| compound | space group | system | theory | remark | energy cost of Cl2 loss [eV per molecule] |
|---|---|---|---|---|---|
| monoclinic YBrCl4 | P21, no. 4 | species: Cl2, start: crystal | r2SCAN+rVV10 | the crystal is unstable | 0.43 |